Computed values

gallium-doped wurtzite Al₀.₇₅Sc₀.₂₅N (16.7% of cation sites), stress-free, Al₂₈Sc₁₂Ga₈N₄₈ SQS supercell, one configuration; r2SCAN+rVV10; density: 3.833 g/cm3; effective polar phonon frequency for E ⊥ c: 607 cm^-1; effective frequency of polar phonons polarized along c: 512 cm^-1
surface reaction CH₃C(CH₂)CH₂_ads → CH₃C(CH)CH₂_ads + H_ads on single-crystal Mo(110); optB88-vdW//rev-vdW-DF2 (remark: the same calculation in rev-vdW-DF2 missed its lab check); activation energy (Ea) relative to the adsorbed reactant state: 0.54 eV
BuPO3H2 adsorbed on hydroxylated monoclinic ZrO2(-111), with 4.5 bridging OH per nm², non-dissociative adsorption, θ = 0.75 nm⁻²; r2SCAN+rVV10 (remark: not checked against measurements; at best metastable, as a reacted form is lower in r2SCAN+rVV10); energy of adsorption, negative when adsorption is favorable: -2.25 eV
adsorbate-free Cu(111) against model SiOCH (methylated a-SiO₂, 2.8 Si-bound CH₃ and 1.4 OH per square nanometre), initial uptake of AlCl3 after the inhibitor (dimethylamino)trimethylsilane (100 Pa; a full layer wherever it stays), precursor gas at 10 Pa; transition-state theory on r2SCAN+rVV10 (no better than guessing on published processes) (remark: this method missed its lab check on sticking probabilities; first steps on ideal surfaces, not a film's selectivity; one patch of a glass that a learned potential made; the limits are for a further step that takes 1 s or no time; the slab may have a lower form; this approach missed its lab check on selectivity; uptake on Cu(111) may be too high); lower limit of log_10[R_uptake(Cu(111))/R_uptake(SiOCH)] at 150 °C: 0.0; lower limit of log_10[R_uptake(Cu(111))/R_uptake(SiOCH)] at 250 °C: 5.4; lower limit of log_10[R_uptake(Cu(111))/R_uptake(SiOCH)] at 350 °C: 2.8; upper limit of the log10 uptake-rate ratio Cu(111)/SiOCH at 150 °C: 7.5; upper limit of the log10 uptake-rate ratio Cu(111)/SiOCH at 250 °C: 7.0; upper limit of the log10 uptake-rate ratio Cu(111)/SiOCH at 350 °C: 6.7
CH₃CHO* on Ir(111); detailed balance with unit sticking on optB88-vdW//rev-vdW-DF2 (remark: the same calculation in rev-vdW-DF2 missed its lab check on binding energies); log10(k_des/s⁻¹) at 200 °C: 9.3; log10(k_des/s⁻¹) at 300 °C: 10.8; log10(k_des/s⁻¹) at 400 °C: 11.9
N₂H₄ adsorbate on a bare m-HfO₂(-111) slab, non-dissociative adsorption, θ = 0.76 nm⁻²; rev-vdW-DF2//r2SCAN+rVV10; energy of adsorption, negative when adsorption is favorable: -1.88 eV
CHCHCH adsorbed on Si-terminated tetragonal MoSi2(112); rev-vdW-DF2; nearest-neighbour C_ads–Si_surf distance: 1.86 angstrom; nearest-neighbour C_ads–Mo_surf distance: 2.33 angstrom; length of the longest C-H bond within the adsorbed species: 1.11 angstrom; maximum C-C bond length within the adsorbate: 1.48 angstrom
amorphous WO3 with 4.1 OH per nm² (a model of tungsten's native oxide), reaction MoCl5 → MoCl4* + Cl* at a full inhibitor layer of (dimethylamino)trimethylsilane (bound by SiMe3(NMe2) + H* → SiC3H9* + C2H7N; 2.7 per nm²), 1.46 nm² cell; r2SCAN+rVV10 (remark: an unconfirmed saddle; one patch of a glass that a learned potential made); Bader charge on the reacting W atom in the transition state: 2.98 e; Bader charge on the reacting O atom in the transition state: -0.96 e; Bader charge on the reacting Mo atom in the transition state: 2.10 e; Bader charge on the reacting Cl atom in the transition state: -0.43 e
CuAu-I ordered InGaAs₂, Laᵢ diffusion, an ordered alloy, path: the lowest for long-range travel within one plane, charge +3; r²SCAN (remark: not checked against measurements); diffusion energy barrier: 0.76 eV
β-Si3N4 (space group P63/m), C on N's site next to a vacancy of N, charge -1, spin 1/2, on the N site with 3 Si at a mean 1.73 Å and the N site with 3 Si at a mean 1.74 Å, about Cs symmetry, nucleus: N with 3 Si at 1.72 to 1.75 Å, 1.75 Å from the atom with the most spin, mean of 2 alike; DD-PBE0 on HSE06 geometries; a_iso(¹⁴N): 13.2 MHz; ¹⁴N anisotropic hyperfine constant b (A∥ = a + 2b): 1.89 MHz; ¹⁴N nuclear quadrupole coupling constant: -2.44 MHz; integrated spin magnetization in the atom's Voronoi volume: 0.037 electrons
perovskite BaTiO₃ supercell of 8 formula units with 1 Ti replaced by Al and another 1 by Ta, lowest-energy arrangement identified, zero stress, space group Cm (No. 8); r2SCAN+rVV10 (remark: not checked against measurements); relative contribution of O orbitals to the VB edge: 0.99; normalized projection of the CBM onto Ti atoms: 0.78; normalized projection of the CBM onto Ta atoms: 0.14; normalized projection of the CBM onto O atoms: 0.07
bare Cu(111), reaction HfCl4 → HfCl3* + Cl* at a full inhibitor layer of hexafluoroacetylacetone (enol) (bound by Hhfac → C5HO2F6* + ½ H2; 2.7 per nm²), less one molecule per cell,, 1.48 nm² cell; rev-vdW-DF2//r2SCAN+rVV10 (remark: not checked against measurements; the inhibitors move aside, over an unknown barrier); apparent activation energy relative to the separated reactants: -0.43 eV; energy barrier with respect to the adsorbed state: 0.23 eV; ΔE‡ shift of the TS level by the inhibitor (inhibited − uninhibited, best site on each): 0.21 eV; reaction energy from the separated reactants to the adsorbed products: -0.52 eV
single O vacancy in the near-interface region of an amorphous Al₂O₃/(-201)-oriented β-Ga₂O₃ structure, 6.0 Å into the β-Ga2O3 from interface 2, at a site bonded to 4 Ga, Fermi level at the VBM of β-Ga2O3, against O2 molecules; HSE (remark: one site in one model; not checked against measurements); ΔEf, charge state +2: -2.05 eV; ΔEf, charge state +1: 2.02 eV; ΔEf, charge state 0: 4.83 eV
a-InGaZnO (In:Ga:Zn = 3:1:2), O atom (neighbours Ga at 1.85 Å (which has 4 O), Zn at 1.94 Å (4 O), In at 2.06 Å (5 O)), quenched, defect-free, sample ID 3, 1 eV broadening applied, energy calibrant: measured ZnO peak; r2SCAN with half a core hole (remark: such values missed their lab check; a learned potential made the glass); photon energy at which the O K-edge absorption cross section first reaches 0.25 Mb: 532.15 eV; center of mass of the O K-edge XAS spectrum between 528 and 548 eV: 538.89 eV; O K-edge NEXAFS peak position (1st of 4): 534.4 eV; O K-edge XAS peak position (peak 2 of 4): 536.8 eV; oxygen K-edge NEXAFS peak position (3rd peak out of 4): 541.8 eV; E_peak (O K-edge XAS, peak 4 of 4): 547.3 eV
amorphous InGaZnO4 of low density (4.75 g/cm³), In atom (bonded to 5 O; 3.78 Å from the defect) at an O vacancy holding one H (charge +1; as H on metal; the missing O was bonded to 2 In and 1 Ga; nearest metals Ga at 1.8 Å, In at 2.3 Å, In at 2.7 Å, Zn at 3.2 Å and In at 3.5 Å); r²SCAN (remark: not checked against measurements; a learned potential made the glass; without the cell's charged background, about 0.2 eV higher per unit of positive charge; with the core hole its sign may differ); initial-state contribution to the In 1s binding energy shift from the average over In atoms in the defect-free film: 0.00 eV; ΔEB(In 1s, initial state) with respect to the same site in the defect-free cell: 0.14 eV
α-quartz SiO₂ (space group P3₂21), O-O pair (Oᵢ–Oᵢ), charge 0, spin 1, about C1 symmetry, nucleus: O with 1 O at 1.20 Å, part of the defect and with the most spin; r2SCAN on HSE06 geometries; eQV_zz/h at the ¹⁷O nucleus: -8.72 MHz; integrated spin magnetization in the atom's Voronoi volume: 0.988 electrons
corundum-type Ga₂O₃, Mo at the Ga position (MoGa), charge state +3, free-carrier scattering neglected, defect concentration 1 × 10²⁰ cm⁻³; HSE06 (partly with r2SCAN force constants) + T-matrix and Boltzmann transport (remark: the same calculation in r2SCAN missed its lab check on dopants that give free carriers; the defect's scattering is probably a little low; the change in the bonds probably reaches beyond the atoms calculated); mean phonon-defect scattering rate at 1.5 THz (force-constant perturbation only): 4.4 ns⁻¹; mean phonon-defect scattering rate at 2 THz (force-constant perturbation only): 19 ns⁻¹; mean phonon-defect scattering rate at 3 THz (force-constant perturbation only): 130 ns⁻¹; mean phonon-defect scattering rate at 4 THz (force-constant perturbation only): 120 ns⁻¹; mean phonon-defect scattering rate at 6 THz (force-constant perturbation only): 130 ns⁻¹; mean phonon-defect scattering rate at 8 THz (force-constant perturbation only): 150 ns⁻¹
TiN(111)/HfO₂(001)/TiN(111) heterostructure with HfO₂ in the monoclinic phase, Hf atom (bonded to 4 O at 1.99 to 2.26 Å and 1 Ti at 3.10 Å; 2.5 Å into the monoclinic HfO2(001) from the electrode's outer plane) in a stack; r2SCAN ΔSCF (remark: atoms' shifts narrowly missed their lab check; one small model of the interface; a final state screened by an electron from the metal, up to 1 eV under the poorly screened one; the oxide's binding energies are probably too high); ΔBE (Hf 4f, Fermi-referenced solid minus vacuum-referenced HfF₄ gas): -9.37 eV
gaseous N2H, name: diazenyl radical; ωB97M-V//ωB97X-D3(BJ) (remark: not checked against measurements); anion vertical detachment energy (anion consists of loosely bound fragments): 0.82 eV
P42/nmc-phase ZrO₂ whose cation sites are 6.25% Er and whose O sites are 1.56% vacant, the vacancies compensating the dopant, epitaxial constraint: polar phase (111), biaxial strain 0%, orientation of lowest energy for this phase, 1 SQS, Zr₃₀Er₂O₆₃; DFT-LDA (remark: the same calculation in r2SCAN+rVV10 missed its lab check); mean strain-clamped static permittivity, electronic plus ionic: 36.5; out-of-plane static dielectric constant (constant strain, fourfold axis ~55° from the surface normal): 34.5; minimum principal value of the static relative permittivity tensor at fixed strain: 22.6; intermediate principal clamped static permittivity ε^S: 42.3; largest principal static εr at constant strain: 44.6
gas-phase reaction TiI(NMe2)3 → Ti(NMe2)3 + I; a collision-limit estimate on ωB97M-V//PBE0-D3(BJ) (remark: not checked against measurements; unsure, as CCSD(T) disagrees); log10 of the upper-bound first-order rate constant (s⁻¹) in the high-pressure limit at 200 °C: -17.6; log10 of the upper-bound first-order rate constant (s⁻¹) in the high-pressure limit at 300 °C: -11.6; log10 of the upper-bound first-order rate constant (s⁻¹) in the high-pressure limit at 400 °C: -7.3
SnI + H⁺ + 2e⁻ channel in the electron ionization of gas-phase SnHI; CCSD(T)//ωB97X-D3(BJ) (remark: not checked against measurements); thermodynamic energy threshold E_thr at 0 K: 16.07 eV
amorphous Al₂O₃ bearing 7.2 OH groups per square nanometer, Cl atom (in C3H7Cl2Si; bonded to Si; one of 2 alike) of reacted Si(nPr)Cl3 (split into C3H7Cl2Si (on O) and Cl (with no bond to the surface)), adsorbed at a surface density of 0.90 × 10¹⁴ per cm²; r2SCAN ΔSCF on r2SCAN+rVV10 geometries (remark: not checked against measurements; one small patch, and a learned potential made the glass; the surface is metastable, as it has a lower form; other products may be lower); core-level Cl 2p3/2 binding-energy shift (relative to Cl bonded to Si in gaseous Si(nPr)Cl3): -0.85 eV; initial-state part of the Cl 2p3/2 shift (relative to Cl bonded to Si in gaseous Si(nPr)Cl3): -0.04 eV; final-state (screening) part of the Cl 2p3/2 shift (relative to Cl bonded to Si in gaseous Si(nPr)Cl3): -0.81 eV
oxidative addition Co(CH₂CHCH₂)(CO)₂(g) + Si₂H₆(g) → Co(CH₂CHCH₂)(SiH₃)₂(CO)₂(g); PBE0-D3(BJ)//ωB97X-D3(BJ) (remark: the same calculation in ωB97M-V missed its lab check on activation energies); H(TS) − H(separated reactants) at 298 K on the singlet (S = 0) surface: 25.9 kJ/mol
H-terminated Si(100)-(2×1) (one H per dimer atom), band of the symmetric C-H stretch of CH3 bonded to O (2 modes per cell) at the reacting site after the step Si-H* + Si(nPr)(OMe)3 → Si-Si(nPr)(OMe)2* + MeOH, cell covering 1.2 square nanometres; rev-vdW-DF2 (remark: the product may have lower forms); intensity-weighted mean harmonic frequency: 2886 cm^-1
isolated Os⁰–Pt⁰ atom pair, collision: head-on, energy: CM frame, electronic state: lowest found; scalar-relativistic r2SCAN (remark: not checked against measurements; lacks spin-orbit coupling, which matters here); internuclear separation at closest approach for E = 1 eV: 1.816 angstrom; internuclear separation at closest approach for E = 3 eV: 1.760 angstrom; internuclear separation at closest approach for E = 10 eV: 1.636 angstrom; internuclear separation at closest approach for E = 30 eV: 1.457 angstrom; internuclear separation at closest approach for E = 100 eV: 1.227 angstrom; internuclear separation at closest approach for E = 300 eV: 1.007 angstrom
bare TiN(100), surface Ti atom (bonded to 5 N, and to F of the adsorbate; 0.1 Å above the adsorbate-free surface's top heavy atom) beside reacted hexafluorobutadiene (split into C4F5 (on Ti) and F (on Ti)), coverage 0.86 per nm²; PBEsol ΔSCF on r2SCAN+rVV10 geometries (remark: its lab check passed, but had no case like this; its calibration, in a metal, may not carry over; other products may be lower); Ti 2p3/2 core-level binding energy (CLBE, Fermi-level reference, aligned to one measured peak): 455.56 eV
zinc-blende GaAs (space group F-43m), As on Ga's site, charge +1, spin 1/2, about Td symmetry, nucleus: Ga with 4 As at 2.45 to 2.46 Å, 6.13 Å from the atom with the most spin, mean of 12 alike; DD-PBE0 on HSE06 geometries (remark: the isotropic part lacks core polarization); gallium-69 contact hyperfine constant: 22.3 MHz; ⁶⁹Ga anisotropic hyperfine parameter b (A∥ = a + 2b): 1.02 MHz
Hdmpd adsorbed on Ru(10-15), Hdmpd: 2,4-dimethyl-1,3-pentadiene; optB88-vdW//rev-vdW-DF2 (remark: the same calculation in rev-vdW-DF2 missed its lab check on binding energies); G_ads (harmonic), 10 Pa, 200 °C: -1.75 eV; G_ads (harmonic), 10 Pa, 300 °C: -1.45 eV; G_ads (harmonic), 10 Pa, 400 °C: -1.16 eV
the reaction Rh(cod)* → Rh(cyclo[CH2CH2CHCHCH2CHCHCH])* + H* on Rh(211), cod: 1,5-cyclooctadiene; harmonic transition-state theory on r2SCAN+rVV10//rev-vdW-DF2 (remark: the same calculation in rev-vdW-DF2 missed its lab check on barriers; the slab's lower magnetic state isn't used); log10 of the forward rate coefficient in s⁻¹ at 200 °C: 8.5; log10 of the forward rate coefficient in s⁻¹ at 300 °C: 9.1; log10 of the forward rate coefficient in s⁻¹ at 400 °C: 9.6; log10 kb (s⁻¹ per site, unit coverages) at 300 °C: 5.5
gaseous ZrI, name: zirconium monoiodide; ωB97M-V//ωB97X-D3(BJ) (remark: not checked against measurements; probably a little low, as the bonds to iodine come out too short); vertical detachment energy of the anion: 1.25 eV
clean (100) surface of germanium with p(2×2) ordering of buckled dimers, C atom (in C2H5; bonded to 2 H and C, and to Ge of the surface) of reacted ZnEt2 (split into C2H5Zn (on Ge) and C2H5 (on Ge)), adsorbed at a surface density of 0.78 × 10¹⁴ per cm²; r2SCAN+rVV10 (remark: other products may be lower); bond distance R(C–H): 1.09 angstrom; carbon–carbon bond length: 1.52 angstrom; adsorbate–substrate bond distance d(C–Ge): 1.98 angstrom; height along the surface normal, measured from the adsorbate-free slab's topmost heavy atom: 1.4 angstrom